Computed values

BaCrP2O7 [P-1]
functional: r2SCAN+U
number of 2p electrons per oxygen atom in filled states: 5.0
normalized first moment of the occupied O 2p projected density of states about the VBM: -4.98 eV

CoNb3S6 [P6322]
functional: DFT-r2SCAN
number of 3d electrons per cobalt atom in filled states: 7.6
occupied Co 3d band centre relative to EF: -2.39 eV
number of 4d electrons per niobium atom in filled states: 4.1
number of 3p electrons per sulfur atom in filled states: 4.5
occupied S 3p band centre relative to EF: -3.85 eV

Ba7Sb3O2 [I4/mmm]
functional: r2SCAN+rVV10
number of 5p electrons per barium atom in filled states: 5.9
occupied Ba 5p band centre relative to EF: -14.76 eV
number of 5s electrons per antimony atom in filled states: 1.8
occupied Sb 5s band centre relative to EF: -9.26 eV
number of 5p electrons per antimony atom in filled states: 4.8
occupied Sb 5p band centre relative to EF: -2.48 eV

C12H12Cl3N2Sb [P-1]
functional: r2SCAN+rVV10
number of 2p electrons per nitrogen atom in filled states: 3.5
normalized first moment of the occupied N 2p projected density of states about the VBM: -5.06 eV
number of 1s electrons per hydrogen atom in filled states: 0.7
normalized first moment of the occupied H 1s projected density of states about the VBM: -5.79 eV
number of 2p electrons per carbon atom in filled states: 2.8
normalized first moment of the occupied C 2p projected density of states about the VBM: -5.07 eV

Ca7Mg6Si14 [P6/mmm]
functional: DFT-r2SCAN
number of 3p electrons per silicon atom in filled states: 3.7
occupied Si 3p band centre relative to EF: -2.82 eV

LaScPd2Sn2 [P-3m1]
functional: DFT-r2SCAN
number of 5d electrons per lanthanum atom in filled states: 2.0
occupied La 5d band centre relative to EF: -2.00 eV
number of 4f electrons per lanthanum atom in filled states: 0.1
occupied La 4f band centre relative to EF: -1.37 eV
number of 3d electrons per scandium atom in filled states: 1.7
occupied Sc 3d band centre relative to EF: -2.05 eV

Os2MnAl [Fm-3m]
functional: DFT-r2SCAN
number of 5d electrons per osmium atom in filled states: 7.2
occupied Os 5d band centre relative to EF: -3.01 eV
number of 3d electrons per manganese atom in filled states: 5.6
occupied Mn 3d band centre relative to EF: -2.90 eV
number of 3p electrons per aluminum atom in filled states: 2.4
occupied Al 3p band centre relative to EF: -4.22 eV

La3Sb3N [C2/m]
functional: r2SCAN+rVV10
number of 5d electrons per lanthanum atom in filled states: 1.8
occupied La 5d band centre relative to EF: -2.61 eV
number of 4f electrons per lanthanum atom in filled states: 0.2
occupied La 4f band centre relative to EF: -1.95 eV
number of 5s electrons per antimony atom in filled states: 1.6
occupied Sb 5s band centre relative to EF: -9.03 eV

Sc7NCl12 [R-3]
functional: DFT-r2SCAN
number of 3d electrons per scandium atom in filled states: 1.7
occupied Sc 3d band centre relative to EF: -3.09 eV
number of 2p electrons per nitrogen atom in filled states: 4.2
occupied N 2p band centre relative to EF: -4.67 eV
number of 3p electrons per chlorine atom in filled states: 5.4
occupied Cl 3p band centre relative to EF: -5.81 eV

Sr2Pt4Si3Sb [P-4m2]
functional: DFT-r2SCAN
number of 5d electrons per platinum atom in filled states: 9.1
occupied Pt 5d band centre relative to EF: -4.01 eV
number of 3p electrons per silicon atom in filled states: 3.0
occupied Si 3p band centre relative to EF: -3.87 eV
number of 5s electrons per antimony atom in filled states: 1.6
occupied Sb 5s band centre relative to EF: -10.25 eV

C14H22N8O12 [P-1]
functional: r2SCAN+rVV10
number of 2p electrons per carbon atom in filled states: 2.8
normalized first moment of the occupied C 2p projected density of states about the VBM: -5.54 eV
number of 1s electrons per hydrogen atom in filled states: 0.6
normalized first moment of the occupied H 1s projected density of states about the VBM: -6.40 eV
number of 2p electrons per oxygen atom in filled states: 4.5
normalized first moment of the occupied O 2p projected density of states about the VBM: -3.19 eV

AuTeO4 [P21/c]
functional: DFT-r2SCAN
number of 5d electrons per gold atom in filled states: 9.2
occupied Au 5d band centre relative to EF: -3.22 eV
number of 5s electrons per tellurium atom in filled states: 0.8
occupied Te 5s band centre relative to EF: -11.47 eV
number of 5p electrons per tellurium atom in filled states: 1.3
occupied Te 5p band centre relative to EF: -7.43 eV

AgBiCu2F8 [I422]
functional: r2SCAN+U
number of 4d electrons per silver atom in filled states: 9.9
normalized first moment of the occupied Ag 4d projected density of states about the VBM: -0.24 eV
number of 6s electrons per bismuth atom in filled states: 1.9
normalized first moment of the occupied Bi 6s projected density of states about the VBM: -8.22 eV
number of 6p electrons per bismuth atom in filled states: 0.9
normalized first moment of the occupied Bi 6p projected density of states about the VBM: -5.32 eV

VBO4 [P-1]
functional: DFT-r2SCAN
number of 3d electrons per vanadium atom in filled states: 2.9
normalized first moment of the occupied V 3d projected density of states about the VBM: -3.51 eV
number of 2p electrons per boron atom in filled states: 0.9
normalized first moment of the occupied B 2p projected density of states about the VBM: -5.26 eV
number of 2p electrons per oxygen atom in filled states: 4.8
normalized first moment of the occupied O 2p projected density of states about the VBM: -2.71 eV

Hf2Al3 [P4/m]
functional: DFT-r2SCAN
number of 5d electrons per hafnium atom in filled states: 3.3
occupied Hf 5d band centre relative to EF: -2.06 eV
number of 3p electrons per aluminum atom in filled states: 2.2
occupied Al 3p band centre relative to EF: -3.23 eV

Ni7Pt [Fm-3m]
functional: DFT-r2SCAN
number of 3d electrons per nickel atom in filled states: 8.8
occupied Ni 3d band centre relative to EF: -2.24 eV
number of 5d electrons per platinum atom in filled states: 9.0
occupied Pt 5d band centre relative to EF: -4.37 eV